6H SiC(0001)B/rhombohedral MoS2(0001) heterointerface / r2SCAN+rVV10 with HSE06 band edges / valence-band offset (SiC minus MoS2): -0.245 eV / conduction-band offset (SiC minus MoS2): 1.26 eV
orthorhombic MoO3(100)/zinc-blende ZnTe(110) heterointerface, coincidence cell 2 / r2SCAN+rVV10 with HSE06 band edges / valence-band offset (MoO3 minus ZnTe): -2.74 eV / conduction-band offset (MoO3 minus ZnTe): -1.57 eV
fcc Ag(111) on a cubic CuCl(110) substrate / r2SCAN+rVV10 with HSE06 band edges (remark: this method failed a lab check: a barrier's change between two metals on one substrate) / n-type Schottky barrier height: 1.48 eV / p-type Schottky barrier height: 0.881 eV
fcc Ni(110)/orthorhombic SrGd2O4(001) interface / r2SCAN+rVV10 / shortest interatomic distance across the interface: 1.92 Å / interface dipole potential step ΔV: 1.05 eV
fcc Al(111)/zircon-type CaCrO4(100) interface / r2SCAN+rVV10 (remark: this method failed a lab check: work of separation) / work of separation (WoS): 1.30 J/m2
BaZr(BO3)2 (#148) / r²SCAN / mass density: 4.37 g/cm³ / energy above the lowest-energy combination of other phases: -23 meV/atom / cohesive energy of the solid: 6.89 eV/atom
2D heterostructure YOI/arsenene / HSE06 with r2SCAN's spin-orbit shift / calculated band gap of arsenene: 2.12 eV / calculated band gap of YOI: 4.44 eV
cubic Lu2Ti2O7(100)/rock-salt KI(100) heterointerface / r2SCAN+rVV10 with HSE06 band edges / valence-band offset (Lu2Ti2O7 minus KI): -0.482 eV / conduction-band offset (Lu2Ti2O7 minus KI): -0.921 eV
rock-salt LiH(100)/cubic Ge(111) interface, coincidence cell 3 / r2SCAN+rVV10 / work of separation (WoS): 0.765 J/m2 / shortest interatomic distance across the interface: 1.65 Å / interface dipole potential step ΔV: -1.28 eV
bcc Na(110)/hexagonal MoS2(0001) interface / r2SCAN+rVV10 / shortest interatomic distance across the interface: 2.72 Å / interface dipole potential step ΔV: -1.75 eV
Pb(111)/WC-terminated W2C(110) stack / r2SCAN+rVV10 / interfacial cleavage energy: 1.73 J/m2 / W_adh (upper limit 2 × metal surface energy): 0.931 J/m2 / Young contact angle θY: 0 ° / interfacial distance: 2.08 Å
C2/m TaTe2(20-1) on I4/mmm Sr4As2O(001) / r2SCAN+rVV10 / shortest interatomic distance across the interface: 3.31 Å / interface dipole potential step ΔV: 1.59 eV
V3Cr on amorphous ZrO2 / r2SCAN with HSE06 band edges (remark: a learned potential made the glass; doubtful) / p-type Schottky barrier height: 4.00 eV
orthorhombic PtGeSe(010)/tetragonal ZnGa2Te4(001) interface, coincidence cell 3 / r2SCAN+rVV10 / work of separation (WoS): 0.856 J/m2 / shortest interatomic distance across the interface: 2.52 Å / interface dipole potential step ΔV: 0.556 eV
A-type Nd2O3(0001)/hexagonal ZnO(0001)A interface / r2SCAN+rVV10 / work of separation (WoS): 2.13 J/m2 / shortest interatomic distance across the interface: 2.00 Å / interface dipole potential step ΔV: 0.676 eV
chromium iron arsenide (Cr3FeAs4) (#6), no spin / r²SCAN / mass density: 7.72 g/cm³ / cohesive energy of the solid: 3.29 eV/atom / density of states at the Fermi level: 1.234 per eV per atom